{"formula": "tetragonal CsTlFBr", "sg": "P4mm", "xc": "PET-MAD-S 1.6 (machine-learned potential)", "remark": "without LO-TO splitting", "highest phonon wavenumber at q = 0 (without LO–TO splitting) [cm^-1]": 222}
{"formula": "hexagonal ZnSc₂PbO₆", "sg": "P6̄m2", "xc": "PBE", "calculated E_g [eV]": 0.00}
{"formula": "CaSc2ZrO6", "sg": "P21/c", "xc": "HSE06", "calculated E_g [eV]": 4.87}
{"formula": "TiN", "experiment": "shear modulus = 192 GPa (cubic), Young's modulus = 450 GPa (298 K), C11 = 625 GPa (cubic), C12 = 165 GPa (cubic)", "xc": "PBEsol", "mean density of states in a window of roughly ±0.2 eV centred on E_F [states/eV per atom]": 0.399, "Fermi-surface average of v_F [10⁵ m/s]": 7.360, "isotropic shear modulus μ (Hill approximation) [GPa]": 201.8, "aggregate Young's modulus Y (VRH) [GPa]": 495.2, "c11 [GPa]": 644.4, "c12 [GPa]": 131.2}